Crystal; System; Theory; Remark; Result
reaction Al(CH3CH(CH2)CH3)2* + Ni(tmeda)Cl2* → Al(CH3CH(CH2)CH3)2Cl* + Ni(tmeda)Cl* on Al-terminated NiAl(100); tmeda: tetramethylethylenediamine; rev-vdW-DF2; this method puts whole depositions too far uphill; reaction energy with each species adsorbed separately -0.10 eV
MeCpH* → MeCp* + H* on Rh(100); MeCpH: 1-methylcyclopentadiene; RPBE//rev-vdW-DF2; not checked against measurements; reaction energy with each species adsorbed separately -0.65 eV
splitting of surface-bound SiH4 into adsorbed SiH3 and one hydrogen adatom on the silicon-terminated (112) face of tetragonal MoSi2 precovered with 9.7 fluorine atoms per square nanometer; 1.24 nm² cell; rev-vdW-DF2; "not checked against measurements; the surface itself rearranges; may include a further rebuilding of the surface"; reaction energy with each species adsorbed separately -0.01 eV
α-cristobalite SiO2(101) with 4.9 single silanols per nm²; "reaction O-Zr(NMe2)3* + O3 → O-Zr(NMe2)2(NMeCH2-OOOH)* (oxidant's insertion; following O-H* + Zr(NMe2)4 → O-Zr(NMe2)3* + HNMe2; the grafted Zr is bonded to one O and one OH of the surface), 1.63 nm² cell"; RPBE//r2SCAN+rVV10; "not checked against measurements; the starting surface has a lower form"; product energy referenced to the separated reactants, at the energetically preferred site found -1.81 eV
the reaction Cu(cyclo[CH2CH2CHCHCH2CHCHCH])(hfac)* → Cu(hfac)* + cyclo[CH2CH2CHCHCH2CHCHCH]* on Al/Cu-terminated θ-CuAl2(101); hfac: hexafluoroacetylacetonate; r2SCAN+rVV10//rev-vdW-DF2; "this method puts whole depositions too far uphill; a bond is so stretched that an adsorbate may be little more than its pieces"; reaction energy with each species adsorbed separately -0.49 eV
bare bixbyite In2O3(111); "etch step *OH + *OH → *O + H2O(g) (H2O forming from OH and a neighbouring OH; once the site has reacted with 2 HF), 1.78 nm² cell"; HSE06-D3(BJ)//r2SCAN+rVV10; "not checked against measurements; the initial surface may have a lower form; the product is barely a minimum"; reaction energy with the products still on the surface, before desorption 1.48 eV
the reaction NiCl2* + Si* → NiCl* + SiCl* on Ni/Si-terminated NiSi(010) (axes b < a < c); -; r2SCAN+rVV10//rev-vdW-DF2; this method puts whole depositions too far uphill; reaction energy with each species adsorbed separately -0.54 eV
surface reaction CHOH_ads → COH_ads + H_ads on C54-type TiSi2(131) terminated by both Si and Ti atoms (axis convention a < b < c); -; rev-vdW-DF2; not checked against measurements; reaction energy with each species adsorbed separately 0.33 eV
a-Si3N4 surface at coverages of 4.3 nm⁻² for NH2 and 4.3 nm⁻² for NH; "etch step (*N)SiF3 + HCl(g) → *NH + SiClF3(g) (HCl breaking the last Si-N back bond; once the site has reacted with 2 HF; the site also has a dative bond to *NH2), at the Si that starts bonded to F at 1.61, F at 1.61, F at 1.63, N at 1.73 and N at 2.15 Å, whose 1.73 Å bond breaks, 1.16 nm² cell"; rev-vdW-DF2//r2SCAN+rVV10; "not checked against measurements; its edge-sharing tetrahedra may be unusually reactive; one patch of a glass that a learned potential made; one site of one small amorphous model; the surface is metastable, as it has a lower form"; energy of the separated products relative to the separated reactants 0.05 eV
silicon-rich amorphous SiN:H containing 13 at.% hydrogen (modeled as Si52N56H16); reaction Si-Si + HCl → Si-Cl + H-Si of one molecule with one Si-Si bond, at one 2.43 Å bond picked for a low transition state, with the attacked Si bonded to 3 N and 1 Si, and the leaving Si to 1 H, 2 N and 1 Si at angles of 106°, 110° and 117° to the bond; PBE0-D3(BJ) on r2SCAN+rVV10 geometries; "the same calculation in r2SCAN+rVV10 missed its lab check on reaction energies; the glass is a bond-switching model; other bonds change too; the attacked bond doesn't fully break"; energy of the product minus that of the free molecule plus the empty glass -0.05 eV
the reaction HfNF3* → HfNF2* + F* on Hf/N-terminated HfN(100); -; optB88-vdW//rev-vdW-DF2; this method puts whole depositions too far uphill; reaction energy with each species adsorbed separately 0.60 eV
Al(C2H5)Cl(ads) → Al(C2H5)(ads) + Cl(ads) on Al/Cu-terminated η2-CuAl(001) in the b < c < a axis setting; -; rev-vdW-DF2; this method puts whole depositions too far uphill; reaction energy with each species adsorbed separately 0.11 eV
ZnSnO3 with an amorphous structure; reaction Zn-O + NH3 → Zn-NH2 + H-O of one molecule with one Zn-O bond, lowest found in a search over such bonds; r2SCAN on r2SCAN+rVV10 geometries; "the same calculation in r2SCAN+rVV10 missed its lab check on reaction energies; a learned potential made the glass; the search is unsure in glasses with a metal; the attacked bond doesn't fully break; includes a lasting rearrangement of the glass"; energy of the product minus that of the free molecule plus the empty glass 0.54 eV
adsorbate-free Al(111); "reaction SiH3* → SiH2* + H* (further dissociation; following SiH4 → SiH3* + H*; the grafted Si is bonded to one Al of the surface), 1.10 nm² cell"; r2SCAN+rVV10; not checked against measurements; energy of reaction to the product, lowest-energy site found 0.48 eV
SiClN(C(CH3)(NCH3))(CH3)(ads) → SiN(C(CH3)(NCH3))(CH3)(ads) + Cl(ads) on ScSi(010) with Sc/Si termination (axes c < a < b); -; optB88-vdW//rev-vdW-DF2; not checked against measurements; reaction energy with each species adsorbed separately -1.12 eV
Si2H6(ads) → SiH3SiH2(ads) + H(ads) on Si-terminated NbSi2(10-12), CH3-precovered at 7.8 nm⁻²; 1.53 nm² cell; RPBE//rev-vdW-DF2; "not checked against measurements; the surface itself rearranges; an adsorbed state may be short-lived; it may split as it lands; the layer rearranges into a higher form than its reference, and a lower one may exist; may include a further rebuilding of the surface"; reaction energy with each species adsorbed separately -0.03 eV
ring opening of adsorbed cyclo[C(O)CCHCHCCCH2CH2] to CHCHCC(O)CH2CH2CC* on Ir(100); -; rev-vdW-DF2; not checked against measurements; reaction energy with each species adsorbed separately -0.69 eV
reaction Ru(dmpd)2* + O* → Ru(CH3C(CH2)CC(CH2)CH3)(dmpd)* + OH* on Ru(10-11); dmpd: 2,4-dimethylpentadienyl; RPBE//rev-vdW-DF2; "this method puts whole depositions too far uphill; close to its periodic image, so may depend on the cell's size"; reaction energy with each species adsorbed separately -1.91 eV
surface reaction HCOOH_ads → COOH_ads + H_ads on Mo(110) with 2.7 × 10¹⁴ cm⁻² of preadsorbed N(CH3)2; 1.12 nm² cell; rev-vdW-DF2; not checked against measurements; reaction energy with each species adsorbed separately -0.68 eV
bare Si(100), with buckled dimers (p(2×2)); "reaction SiCl3* → SiCl2* + Cl* (further dissociation; following Si2Cl6 → SiCl3* + SiCl3*; the grafted Si is bonded to one Si of the surface; SiCl3 = trichlorosilyl), 1.18 nm² cell"; rev-vdW-DF2//r2SCAN+rVV10; not checked against measurements; "energy of reaction -0.43 eV; energy of reaction to the product, lowest-energy site found -0.82 eV"
reaction SiH3CH3* → CH3* + SiH3* on Si-terminated IrSi(011) (axes b < a < c) precovered with 4.4 PF3 per nm²; 1.57 nm² cell; RPBE//rev-vdW-DF2; "not checked against measurements; an adsorbed state may be short-lived"; reaction energy with each species adsorbed separately 0.54 eV
the reaction Si3H8* → SiH3SiH2* + SiH3* on Si-terminated MnP-type RhSi(011) (axes b < a < c) precovered with 4.4 PF3 per nm²; 1.58 nm² cell; rev-vdW-DF2; "not checked against measurements; it may split as it lands; an adsorbed state may be short-lived"; reaction energy with each species adsorbed separately -0.48 eV
elementary step CHCCHC* → CCHCC* + H* on the Si-terminated (210) surface of HfSi (cell with b < c < a); -; rev-vdW-DF2; not checked against measurements; reaction energy with each species adsorbed separately 0.54 eV
chlorinated α-Al2O3(0001) (5.1 nm⁻² terminal Cl, 5.1 nm⁻² bridging OH); reaction O-H* + WF6 → O-WF5* + HF (first ligand exchange), 1.37 nm² cell; HSE06-D3(BJ)//r2SCAN+rVV10; "not checked against measurements; other bonds change too"; "energy of the separated products relative to the separated reactants 1.87 eV; pre-desorption reaction energy E_rxn (vs. separated reactants) 1.49 eV; desorption energy of the gaseous byproduct 0.39 eV"
step in which adsorbed AlH3Cl and adsorbed RuCl3 react to give adsorbed RuHCl3 and adsorbed AlH2Cl on Al/Ru-terminated RuAl(110); -; rev-vdW-DF2; this method puts whole depositions too far uphill; reaction energy with each species adsorbed separately -1.23 eV
clean monoclinic ZrO2(001) surface; etch step Cl2(g) → Cl (on 1 O and 2 Zr) + Cl (on 1 Zr) (Cl2 breaking its Cl-Cl bond), 1.07 nm² cell; RPBE//r2SCAN+rVV10; "not checked against measurements; the molecule's bond ends only stretched, and its full parting wasn't followed; the surface is metastable, as it has a lower form"; product energy minus the sum of the isolated reactant energies 0.01 eV
Ti(CH3)Cl3(a) → Ti(CH2)Cl3(a) + H(a) on the Al-terminated (110) face of Al3Ti; -; rev-vdW-DF2; this method puts whole depositions too far uphill; reaction energy with each species adsorbed separately 0.45 eV
HN(CH3)2(a) → N(CH3)2(a) + H(a) on the Al-terminated (10-11) face of Ni2Al3; -; rev-vdW-DF2; not checked against measurements; reaction energy with each species adsorbed separately -0.65 eV
Zr(CH3)I3* → ZrI3* + CH3* step on Al-terminated D0₂₃ ZrAl3(110); -; r2SCAN+rVV10//rev-vdW-DF2; this method puts whole depositions too far uphill; reaction energy with each species adsorbed separately 0.39 eV
decomposition of MoNBr2* to MoBr2* + N* on the Mo/N-terminated (001) surface of β-Mo2N; -; optB88-vdW//rev-vdW-DF2; this method puts whole depositions too far uphill; reaction energy with each species adsorbed separately -0.11 eV
amorphous Zn2SiO4; reaction Si-O + NH3 → Si-NH2 + H-O of one molecule with one Si-O bond, at one 1.63 Å bond picked as typical, with the attacked Si bonded to 4 O, and the leaving O to 1 Si and 2 Zn at angles of 124° and 129° to the bond; r2SCAN+rVV10; "this method missed its lab check on reaction energies; a learned potential made the glass; other bonds change too; the search is unsure in glasses with a metal; the attacked bond doesn't fully break; counted from a lower form of the glass"; energy of the product minus that of the free molecule plus the empty glass 1.38 eV
hydroxylated bixbyite Y2O3(111) surface with a bridging OH density of 3.1 nm⁻²; "reaction O-H* + O-Y(C5H5)2* → (O)2Y(C5H5)* + CpH (later ligand exchange; following O-H* + YCp3 → O-Y(C5H5)2* + CpH; the grafted Y is bonded to one O and one OH of the surface), 1.94 nm² cell"; RPBE//r2SCAN+rVV10; not checked against measurements; "net reaction energy to the desorbed, separated products 0.29 eV; energy of reaction to the separated products, best of the sites examined 0.20 eV; reaction energy ΔE before by-product desorption, products adsorbed 1.32 eV"